Simulation summary

Q: What does r2SCAN+D3(BJ) give for P₂S₃ (diphosphorus trisulfide) (P2₁/c) (in the As₂S₃ lattice)?
A: The frequency of the lowest Γ-point optical mode (negative values denote imaginary frequencies) is 26.55 cm⁻¹.

Task: estimate the DFT (LDA) result for InAl₂GaSb₄ (I4̄).
Answer: atomic volume 29.7 Å³ per atom

Task: estimate the DFT-PBEsol result for InGa₂P₃ (I4̄m2).
Answer: frequency of the lowest Γ-point optical mode (negative values denote imaginary frequencies) 71.44 cm⁻¹, Tr(κL)/3 at 300 K 45.16 W/(m·K), lattice thermal conductivity perpendicular to the c axis at 300 K 51.09 W/(m·K) and direction-averaged lattice contribution to the thermal conductivity at 300 K with every element isotopically pure 47.22 W/(m·K)

Q: What does DFT-PBEsol give for Al₃SbAs₂ (I4̄m2)?
A: The ΔHf is -0.30 eV per atom.